CdZnS2 in Pmn21, (100) surface, 5.9 Å film
functional: DFT-PBEsol
surface energy: 0.43 J/m2

TiFe3Al2 in P4/mmm
functional: DFT-PBEsol
net magnetic moment: 0.22 μB/atom